{"formula": "L21 GdPd2In", "case": "+2% biaxial strain in the (001) plane, other dimensions held", "xc": "HSE06", "remark": "without LO-TO splitting", "highest Γ-point phonon frequency [cm⁻¹]": 130}
{"formula": "Sc3Pb", "sg": "P6_3/mmc, no. 194", "xc": "HISS", "remark": "without LO-TO splitting", "highest Γ-point phonon frequency [cm⁻¹]": 239}
{"formula": "Mg4ZnO5", "sg": "I4/mmm, no. 139", "xc": "rigid-ion Morse (force field)", "remark": "without LO-TO splitting", "highest Γ-point phonon frequency [cm⁻¹]": 683}
{"formula": "MgNbRh2", "sg": "P4/mmm, no. 123", "xc": "PBEsol", "remark": "without LO-TO splitting", "highest Γ-point phonon frequency [cm⁻¹]": 305}
{"formula": "BaIrGe", "sg": "P4/nmm", "case": "+3% biaxial strain in the (001) plane", "xc": "PBEsol", "remark": "without LO-TO splitting", "highest Γ-point phonon frequency [cm⁻¹]": 217}
{"formula": "BiAlF6", "sg": "R-3, no. 148", "case": "at 16 GPa", "xc": "HSE06", "remark": "without LO-TO splitting", "highest Γ-point phonon frequency [cm⁻¹]": 650}
{"formula": "InGa3P2As2", "sg": "R3m, no. 160", "case": "+1.12% shear strain between [0001] and [1-100]", "xc": "GFN1-xTB (tight binding)", "remark": "without LO-TO splitting", "highest Γ-point phonon frequency [cm⁻¹]": 342}
{"formula": "YCoAl2", "sg": "Cmcm, no. 63", "case": "+0.5% uniaxial strain along [100]", "xc": "PBEsol", "remark": "without LO-TO splitting", "highest Γ-point phonon frequency [cm⁻¹]": 348}